Simulation summary

Au5CuBi [No. 123], Ag-for-Cu substitution (AgCu), substituted fraction x = 1/4 / rMS-RPBEl (remark: doubtful: it includes the strain energy of another functional's geometry) / ΔE_sub: 0.05 eV
La2Au4AgGa3 [C222], Li substituting for Au (site 2 of 3), 1 in 12 / r2SCAN+rVV10 / ΔE_sub: 0.34 eV
LaPt4Ga6 [No. 187], Cu-for-Pt substitution (CuPt) (8-fold site), substituted fraction x = 1/12 / MACE-MPA-0 (machine-learned potential) / ΔE_sub: 1.34 eV
stannite Cu2HgSiTe4 [I-42m], Pb substituting for Cu, 1 in 10 / SevenNet-l3i5 (machine-learned potential) / ΔE_sub: 0.37 eV
BaTiV2O8 [No. 164], S-for-O substitution (S_{O}) (1-fold site), substituted fraction x = 1/24 / hybrid DFT (HSE06) (remark: doubtful: it includes the strain energy of another functional's geometry) / ΔE_sub: 2.19 eV
As5P [No. 39], Se-for-P substitution (SeP), substituted fraction x = 1/6 / vdW-DF-cx (remark: doubtful: it includes the strain energy of another functional's geometry) / ΔE_sub: 0.13 eV
AuAg4Ga [No. 38], Al-for-Ga substitution (AlGa), substituted fraction x = 1/6 / DFT (r2SCAN) / ΔE_sub: -0.15 eV
HfSn3S2Se6 [No. 10], P-for-S substitution (PS), substituted fraction x = 1/4 / MS-B86bl (remark: doubtful: it includes the strain energy of another functional's geometry) / ΔE_sub: 1.94 eV
strontium aluminum niobate (Sr2AlNbO6) [No. 225], Hf-for-Nb substitution (HfNb), substituted fraction x = 1/4 / PET-OMat-S+D3(BJ) (machine-learned potential) / ΔE_sub: -1.21 eV
AgPS [No. 62], Bi-for-S substitution (BiS), substituted fraction x = 1/8 / SevenNet-0 (machine-learned potential) / ΔE_sub: 0.66 eV
Mg3CdO4 [Cmmm], In substituting for Cd, 1 in 4 / hybrid DFT (HSE06) (remark: doubtful: the cell isn't fully relaxed) / ΔE_sub: 1.31 eV
L12 PdCu3, Cr-for-Cu substitution (CrCu), substituted fraction x = 1/24 / BEEF-vdW (remark: doubtful: it includes the strain energy of another functional's geometry) / ΔE_sub: 0.57 eV
Ti2MnSe6 [No. 12], vanadium-for-Ti substitution, substituted fraction x = 1/6 / rVV10 / ΔE_sub: 1.37 eV
magnesium aluminium oxide (MgAl2O4) [No. 63], Co-for-Al substitution (CoAl), substituted fraction x = 1/20 / hybrid DFT (HSE06) / ΔE_sub: 4.79 eV
rhombohedral barium metatitanate, Ca-for-Ba substitution (CaBa), substituted fraction x = 1/9 / DFT (PBEsol) / ΔE_sub: 0.32 eV
VMo2CrN4 [No. 187], W-for-Mo substitution (W_{Mo}), substituted fraction x = 1/8 / DFT (PBEsol) / ΔE_sub: 0.37 eV
Nb3Al2C [No. 213], Co-for-Nb substitution (CoNb), substituted fraction x = 1/12 / hybrid DFT (HSE06) (remark: doubtful: it includes the strain energy of another functional's geometry) / ΔE_sub: 2.56 eV
Sn2Ge2SeTe3 [No. 160], Bi-for-Ge substitution (BiGe) (next to 3 Se and 3 Te), substituted fraction x = 1/8 / DFT (r2SCAN) / ΔE_sub: 0.28 eV
TaNbAsP [P1], Si substituting for P (next to 2 Nb and 4 Ta), 1 in 12 / DFT (r2SCAN) / ΔE_sub: 1.61 eV
Au5Cu3Sn8 [No. 156], Pb-for-Sn substitution (PbSn) (site 6 of 8), substituted fraction x = 1/24 / DFT (r2SCAN) / ΔE_sub: 0.19 eV
TiPdZn2 [No. 216], Ag-for-Pd substitution (AgPd), substituted fraction x = 1/8 / OFR2 (remark: doubtful: it includes the strain energy of another functional's geometry) / ΔE_sub: 1.31 eV
molybdenum mononitride (MoN) [No. 194], La-for-Mo substitution (LaMo) (site 1 of 2), substituted fraction x = 1/16 / PET-OMat-S (machine-learned potential) / ΔE_sub: 0.92 eV
Cs3HSe2O8 phase III, Rb-for-Cs substitution (RbCs) (9-fold site), substituted fraction x = 1/6 / DFT (r2SCAN) (remark: doubtful: the cell isn't fully relaxed) / ΔE_sub: 0.10 eV
Cr3PdN [R-3m], Sn substituting for Pd, 1 in 7 / DFT (PBEsol) (remark: not the ground state; doubtful) / ΔE_sub: -0.22 eV